We ran LC-ωPBE-D3(BJ)/SMD//B3LYP-D4 with no outer waters on the aqueous conversion of [Zn(HS)(H2O)4]⁺ (distorted trigonal bipyramidal, singlet) to [Zn(HS)(H2O)3]⁺ (tetrahedral, singlet) (balanced by liquid water; ligand, in any protonation state: sulfide) (remark: not checked against measurements) and found that its standard Gibbs free energy change at 25 °C is -5.5 kJ/mol.

We ran LC-ωPBE-D3(BJ)/SMD//B3LYP-D4 with no outer waters on the aqueous conversion of [Cd(OH)2(H2O)3] (distorted square pyramidal, singlet) to [Cd(OH)2(H2O)] (T-shaped, singlet) (balanced by liquid water) (remark: not checked against measurements) and found that its standard Gibbs free energy change at 25 °C is -6.8 kJ/mol.

When the aqueous conversion of [Fe(C6H5O7)(OH)(H2O)2]⁻ (octahedral, sextet, ligand bound by 1 alcohol O and 2 carboxyl O, protonated at carboxyl O) to [Fe(C6H5O7)(OH)(H2O)]⁻ (trigonal bipyramidal, sextet, ligand bound by 1 alcohol O and 2 carboxyl O, protonated at carboxyl O) (balanced by liquid water; ligand, in any protonation state: citrate) is calculated with PBE0-D3(BJ)/SMD//B3LYP-D4 with no outer waters (remark: not checked against measurements), the standard Gibbs free energy change at 25 °C is 2.1 kJ/mol.

We ran ωB97M-V/SMD//B3LYP-D4 with no outer waters on the aqueous conversion of [WO2(C6H6O7)(OH)]⁻ (distorted octahedral, singlet, ligand bound by 1 alcohol O and 2 carboxyl O, protonated at carboxyl O ×2) to [WO(C6H5O7)(OH)2]⁻ (octahedral, singlet, ligand bound by 1 alcohol O and 2 carboxyl O, protonated at carboxyl O) (balanced by liquid water; ligand, in any protonation state: citrate) (remark: not checked against measurements) and found that its standard Gibbs free energy change at 25 °C is -3.7 kJ/mol.

When the aqueous conversion of [Ru(C2H3O3)(H2O)4]²⁺ (octahedral, doublet, ligand bound by 1 alcohol OH and 1 carboxyl O, protonated at coordinated alcohol O) to [Ru(C2H4O3)(OH)(H2O)4]²⁺ (octahedral, doublet, ligand bound by 1 carboxyl O, protonated at alcohol O and carboxyl O) (balanced by liquid water; ligand, in any protonation state: glycolate) is calculated with PBE0-D3(BJ)/SMD//B3LYP-D4 with no outer waters (remark: not checked against measurements), the standard Gibbs free energy change at 25 °C is 24.8 kJ/mol.

When the aqueous conversion of [SbCl2(OH)(H2O)] (seesaw, singlet) to [SbCl2(OH)] (trigonal pyramidal, singlet) (balanced by liquid water) is calculated with LC-ωPBE-D3(BJ)/SMD//B3LYP-D4 with no outer waters (remark: not checked against measurements), the standard Gibbs free energy change at 25 °C is -6.4 kJ/mol.

When the aqueous conversion of [AsO2(HO2)2]⁻ (distorted tetrahedral, singlet, ligand bound by 2 O, protonated at O ×2) to [As(HO2)2(OH)4]⁻ (octahedral, singlet, ligand bound by 2 O, protonated at O ×2) (balanced by liquid water; ligand, in any protonation state: peroxide) is calculated with ωB97M-V/SMD//B3LYP-D4 with no outer waters (remark: not checked against measurements), the standard Gibbs free energy change at 25 °C is 5.6 kJ/mol.

When the aqueous conversion of [VO2Cl(H2O)3] (distorted octahedral, singlet) to [VOCl(OH)2] (tetrahedral, singlet) (balanced by liquid water) is calculated with LC-ωPBE-D3(BJ)/SMD//B3LYP-D4 with no outer waters (remark: not checked against measurements), the standard Gibbs free energy change at 25 °C is -27.3 kJ/mol.

When the aqueous conversion of [Bi(NH2OH)(H2O)7]³⁺ (dodecahedral, singlet, ligand bound by 1 O on N, protonated at amine N) to [Bi(NH2OH)(H2O)8]³⁺ (capped square antiprismatic, singlet, ligand bound by 1 amine N, protonated at O on N) (balanced by liquid water; ligand, in any protonation state: hydroxylamine) is calculated with ωB97M-V/SMD//B3LYP-D4 with 12 explicit outer waters and a learned potential's vibrations (remark: not checked against measurements; unsure by about 10 kJ/mol), the standard Gibbs free energy change at 25 °C is 18.0 kJ/mol.

We ran r2SCAN-D4/SMD//B3LYP-D4 with no outer waters on the aqueous conversion of [Ta(C6H6O7)(OH)3(H2O)] (distorted octahedral, singlet, ligand bound by 1 alcohol O and 1 carboxyl O, protonated at carboxyl O ×2) to [Ta(C6H6O7)(OH)3] (octahedral, singlet, ligand bound by 1 alcohol O and 2 carboxyl O, protonated at carboxyl O ×2) (balanced by liquid water; ligand, in any protonation state: citrate) (remark: not checked against measurements) and found that its standard Gibbs free energy change at 25 °C is 0.4 kJ/mol.

When the aqueous conversion of [Fe(C3H2O4)2(H2O)2]⁻ (octahedral, sextet, ligand bound by 4 carboxyl O) to [Fe(C3H2O4)2(H2O)]⁻ (trigonal bipyramidal, sextet, ligand bound by 4 carboxyl O) (balanced by liquid water; ligand, in any protonation state: malonate) is calculated with ωB97M-V/SMD//B3LYP-D4 with no outer waters (remark: not checked against measurements), the standard Gibbs free energy change at 25 °C is 19.1 kJ/mol.

We ran PBE0-D3(BJ)/SMD//B3LYP-D4 with no outer waters on the aqueous conversion of [Hf(H3SiO4)2(OH)2(H2O)2] (octahedral, singlet, ligand bound by 2 O, protonated at O ×6) to [Hf(H3SiO4)2(OH)2(H2O)] (trigonal bipyramidal, singlet, ligand bound by 2 O, protonated at O ×6) (balanced by liquid water; ligand, in any protonation state: silicate) (remark: not checked against measurements) and found that its standard Gibbs free energy change at 25 °C is 16.4 kJ/mol.

When the aqueous conversion of [Ni(C2O4)(OH)(H2O)3]⁻ (octahedral, triplet, ligand bound by 2 carboxyl O) to [Ni(C2O4)(OH)(H2O)2]⁻ (square pyramidal, triplet, ligand bound by 2 carboxyl O) (balanced by liquid water; ligand, in any protonation state: oxalate) is calculated with PBE0-D3(BJ)/SMD//B3LYP-D4 with no outer waters (remark: not checked against measurements), the standard Gibbs free energy change at 25 °C is 8.0 kJ/mol.

We ran ωB97M-V/SMD//B3LYP-D4 with no outer waters on the aqueous conversion of [CrO2F2] (tetrahedral, singlet) to [CrO2F2(H2O)] (square pyramidal, singlet) (balanced by liquid water) (remark: not checked against measurements) and found that its standard Gibbs free energy change at 25 °C is 15.8 kJ/mol.

We ran ωB97M-V/SMD//B3LYP-D4 with no outer waters on the aqueous conversion of [Hf(C2O4)(OH)2(H2O)3] (pentagonal bipyramidal, singlet, ligand bound by 2 carboxyl O) to [Hf(C2O4)(OH)2(H2O)4] (dodecahedral, singlet, ligand bound by 2 carboxyl O) (balanced by liquid water; ligand, in any protonation state: oxalate) (remark: not checked against measurements) and found that its standard Gibbs free energy change at 25 °C is 28.7 kJ/mol.

When the aqueous conversion of [Sn(H2PO4)(H2O)4]⁺ (roughly square pyramidal, singlet, ligand bound by 1 phosphoryl O, protonated at phosphoryl O ×2) to [Sn(H2PO4)(H2O)3]⁺ (seesaw, singlet, ligand bound by 1 phosphoryl O, protonated at phosphoryl O ×2) (balanced by liquid water; ligand, in any protonation state: phosphate) is calculated with r2SCAN-D4/SMD//B3LYP-D4 with no outer waters (remark: not checked against measurements), the standard Gibbs free energy change at 25 °C is -5.4 kJ/mol.